Computed values

Formula & Case & Theory & Remark & Nearest-neighbour distance dNN of F (neighbour: Hf), charge +1 [Å] & Distance of the F atom from the lattice site, charge +1 [Å] & Nearest-neighbour distance dNN of F (neighbour: Hf), charge -3 [Å] & Distance of the F atom from the lattice site, charge -3 [Å] \\
\hline
tetragonal hafnium oxide & F-for-O substitution & HSE & this charge state isn't settled & 2.14 & 0.15 & 2.16 & 1.64 \\